First-principles data

formula  space group  case  theory  remark  result
tetragonal PdPtCo2Ge2  P4mm, tetragonal  -  PBEsol+DMFT  -  largest lasting moment of a d shell in the paramagnet 0.472 μB; largest instantaneous moment of a d shell 1.448 μB
trigonal Nb4W2Mo3  P-3m1, trigonal  -  DFT-r2SCAN  -  lattice constant a 4.544 Å; lattice constant c 8.374 Å; density 11.39 g/cm³; mean distance to the nearest neighbour 2.737 Å; shortest distance between two atoms 2.696 Å
tetragonal In6P2As3Sb  P-4m2, tetragonal  Sn_Sb, substitution level 1/4  DFT-r2SCAN  doubtful  net spin moment of the cell 0.259 μB; largest spin moment on one atom 0.056 μB
cubic Ca3Ni4Si4  I-43m, cubic  neutral Si_Ni, 33-site supercell, all Δμ = 0 relative to the elemental phases  DFT-HSE06  doubtful: it includes the strain energy of another functional's geometry  formation energy 0.83 eV